First-principles data

PbSnPt6 (space group Fm-3m, #225), SL with (m, n) = (1, 1) | rVV10 | calculated band gap 0.0 eV